First-principles data

gas-phase dissociative electron attachment e⁻ + Mo(C2Me2)(CO)4 → Mo(C2Me2)(CO)3⁻ + CO, C2Me2: 2-butyne
functional: ωB97M-V//ωB97X-D3(BJ)
remark: not checked against measurements
thermochemical threshold E_th(0 K): -0.08 eV

gas-phase DEA reaction CuFCl + e⁻ → CuF⁻ + Cl
functional: CCSD(T)//ωB97X-D3(BJ)
remark: not checked against measurements
thermochemical threshold E_th(0 K): 1.61 eV

gas-phase DEA reaction SiBr2I2 + e⁻ → SiBrI2 + Br⁻
functional: ωB97M-V//ωB97X-D3(BJ)
remark: not checked against measurements
thermochemical threshold E_th(0 K): 0.40 eV

electron-induced heterolytic cleavage WOCl2 → WOCl⁺ + Cl⁻ in the gas phase
functional: r2SCAN-D4//ωB97X-D3(BJ)
remark: not checked against measurements; a ground state's spin is unsure
thermochemical threshold E_th(0 K): 9.63 eV

the gas-phase dissociative ionization e⁻ + SiMe2(NH2)2 → SiMe2(NH2)⁺ + NH2 + 2 e⁻
functional: B2GP-PLYP-D3(BJ)//ωB97X-D3(BJ)
remark: not checked against measurements
thermochemical threshold E_th(0 K): 10.26 eV

the gas-phase dissociative electron attachment e⁻ + Si(nBu)F3 → Si(nBu)F2 + F⁻
functional: ωB97M-V//ωB97X-D3(BJ)
remark: not checked against measurements
thermochemical threshold E_th(0 K): 3.74 eV

electron-induced heterolytic cleavage InF3(CO) → InF2(CO)⁺ + F⁻ in the gas phase
functional: CCSD(T)//ωB97X-D3(BJ)
remark: not checked against measurements
thermochemical threshold E_th(0 K): 9.58 eV

gas-phase DEA reaction BeH2 + e⁻ → BeH + H⁻
functional: CCSD(T)//ωB97X-D3(BJ)
remark: not checked against measurements
thermochemical threshold E_th(0 K): 3.27 eV

the gas-phase dissociative electron attachment e⁻ + GeBr2I → GeBrI⁻ + Br
functional: r2SCAN-D4//ωB97X-D3(BJ)
remark: not checked against measurements
thermochemical threshold E_th(0 K): -0.03 eV

the gas-phase dissociative electron attachment e⁻ + Sn(OtBu)4 → Sn(OtBu)3⁻ + OtBu
functional: ωB97M-V//ωB97X-D3(BJ)
remark: not checked against measurements
thermochemical threshold E_th(0 K): 0.39 eV

gas-phase dissociative electron attachment e⁻ + GaCl(OMe) → GaCl⁻ + OCH3
functional: PBE0-D3(BJ)//ωB97X-D3(BJ)
remark: not checked against measurements
thermochemical threshold E_th(0 K): 1.12 eV

gas-phase dissociative electron attachment e⁻ + W(O)Me2 → W(O)Me⁻ + CH3
functional: r2SCAN-D4//ωB97X-D3(BJ)
remark: not checked against measurements; a ground state's spin is unsure
thermochemical threshold E_th(0 K): 2.02 eV

gas-phase dissociative ionization e⁻ + AlCl2(NEt2) → AlCl2 + NEt2⁺ (rearranged) + 2 e⁻
functional: PBE0-D3(BJ)//ωB97X-D3(BJ)
remark: not checked against measurements
thermochemical threshold E_th(0 K): 8.90 eV

gas-phase ion-pair formation e⁻ + SeEtF → SeF⁻ + C2H5⁺ + e⁻
functional: PBE0-D3(BJ)//ωB97X-D3(BJ)
remark: not checked against measurements
thermochemical threshold E_th(0 K): 8.64 eV

dissociative ionization of gaseous WCl5(NCO) into WCl4(NCO) + Cl⁺ + 2 e⁻ by electron impact
functional: B2GP-PLYP-D3(BJ)//ωB97X-D3(BJ)
remark: not checked against measurements
thermochemical threshold E_th(0 K): 15.33 eV

gas-phase dissociative electron attachment e⁻ + TaMeCl3 → TaMeCl2 + Cl⁻
functional: B2GP-PLYP-D3(BJ)//ωB97X-D3(BJ)
remark: not checked against measurements; a ground state's spin is unsure
thermochemical threshold E_th(0 K): 1.18 eV

gas-phase dissociative electron attachment e⁻ + AsMe2(iPr) → AsMe(iPr)⁻ + CH3
functional: CCSD(T)//ωB97X-D3(BJ)
remark: not checked against measurements
thermochemical threshold E_th(0 K): 1.92 eV

the gas-phase dissociative ionization e⁻ + C3F6 → CF2CFCF2⁺ + F + 2 e⁻, parent molecule: hexafluoropropene
functional: PBE0-D3(BJ)//ωB97X-D3(BJ)
thermochemical threshold E_th(0 K): 12.63 eV

gas-phase DEA reaction AsH2(NCO) + e⁻ → AsH(NCO)⁻ + H
functional: B2GP-PLYP-D3(BJ)//ωB97X-D3(BJ)
remark: not checked against measurements
thermochemical threshold E_th(0 K): 1.23 eV

gas-phase ion-pair formation e⁻ + In(iPr)3 → In(iPr)2⁺ + iPr⁻ + e⁻
functional: r2SCAN-D4//ωB97X-D3(BJ)
remark: not checked against measurements
thermochemical threshold E_th(0 K): 7.88 eV

electron-induced heterolytic cleavage CF2Br2 → CF2Br⁺ + Br⁻ in the gas phase
functional: ωB97M-V//ωB97X-D3(BJ)
remark: not checked against measurements
thermochemical threshold E_th(0 K): 7.74 eV

dissociative ionization of gaseous SF3Br into SF2Br + F⁺ + 2 e⁻ by electron impact
functional: B2GP-PLYP-D3(BJ)//ωB97X-D3(BJ)
remark: not checked against measurements
thermochemical threshold E_th(0 K): 20.96 eV

the gas-phase dissociative ionization e⁻ + Ru(CO)4(PH3) → Ru(CO)3(PH3) + CO⁺ + 2 e⁻
functional: B2GP-PLYP-D3(BJ)//ωB97X-D3(BJ)
remark: not checked against measurements
thermochemical threshold E_th(0 K): 15.47 eV

the gas-phase dissociative electron attachment e⁻ + SiCl3(NCO) → SiCl2(NCO) + Cl⁻
functional: ωB97M-V//ωB97X-D3(BJ)
remark: not checked against measurements
thermochemical threshold E_th(0 K): 1.25 eV

gas-phase dissociative electron attachment e⁻ + ZnMe(NEtMe) → ZnMe⁻ + NEtMe
functional: PBE0-D3(BJ)//ωB97X-D3(BJ)
remark: not checked against measurements
thermochemical threshold E_th(0 K): 2.10 eV

gas-phase dissociative ionization e⁻ + HfF4(OMe2) → HfF4 + Me2O⁺ + 2 e⁻
functional: B2GP-PLYP-D3(BJ)//ωB97X-D3(BJ)
remark: not checked against measurements
thermochemical threshold E_th(0 K): 10.80 eV

gas-phase dissociative ionization e⁻ + GeCl2(OtBu) → GeCl(OtBu) + Cl⁺ + 2 e⁻
functional: ωB97M-V//ωB97X-D3(BJ)
remark: not checked against measurements
thermochemical threshold E_th(0 K): 14.84 eV

the gas-phase dissociative electron attachment e⁻ + InMe2(OH) → InMe2 + OH⁻
functional: r2SCAN-D4//ωB97X-D3(BJ)
remark: not checked against measurements
thermochemical threshold E_th(0 K): 2.24 eV

gas-phase dissociative ionization e⁻ + Fe(C4H6) → Fe + 1,3-C4H6⁺ + 2 e⁻, ligand: butadiene
functional: B2GP-PLYP-D3(BJ)//ωB97X-D3(BJ)
remark: not checked against measurements
thermochemical threshold E_th(0 K): 9.44 eV

dissociative ionization of gaseous SiCl by electron impact to give Si + Cl⁺ + 2 e⁻
functional: B2GP-PLYP-D3(BJ)//ωB97X-D3(BJ)
remark: not checked against measurements
thermochemical threshold E_th(0 K): 17.22 eV

EI fragmentation CoCl2(PH3) + e⁻ → [PH3]⁺ + CoCl2 + 2e⁻ (gas phase)
functional: r2SCAN-D4//ωB97X-D3(BJ)
remark: not checked against measurements
thermochemical threshold E_th(0 K): 10.46 eV

the gas-phase dissociative ionization e⁻ + CH2NHMe → CH3NHCH + H⁺ + 2 e⁻, parent molecule: methylaminomethyl radical
functional: PBE0-D3(BJ)//ωB97X-D3(BJ)
remark: not checked against measurements
thermochemical threshold E_th(0 K): 16.77 eV